Computed values

| formula | case | theory | result |
|---|---|---|---|
| cuprite cuprous oxide | V_Cu-Zn_Cu, charge 0, atom: Cu with 2 O at 1.85 to 1.86 Å, 2.7 Å from the defect | DFT-r2SCAN | Bader charge of Cu (ground state) 0.53 e; change in the Bader charge of Cu (from the perfect crystal) -0.02 e |
| uncovered (111) face of copper | surface Cu atom (bonded to 9 Cu, and to N of the adsorbate; 0.2 Å above the adsorbate-free surface's top heavy atom) beside intact adsorbed SiH2(NEt2)2, coverage 0.67 per nm² | r2SCAN on r2SCAN+rVV10 geometries | Bader charge of Cu (ground state) 0.14 e; Bader charge of Cu (with the core hole, counting its charge) 0.64 e |